Compound, System, Theory, Remark, F Bader charge (ground state) [e], q_Bader(F) with the core hole (hole charge included) [e]
fluorinated m-HfO2(-111) at a coverage of 18.3 F atoms nm⁻², "surface F atom (bonded to Hf, and to Hf of the adsorbate; 0.5 Å above the adsorbate-free surface's top heavy atom) beside intact adsorbed HfCp(NMe2)3, coverage 0.76 × 10¹⁴ cm⁻²", r2SCAN on r2SCAN+rVV10 geometries, "the surface is metastable, as it has a lower form; a bond of the surface opens", -0.75, -0.02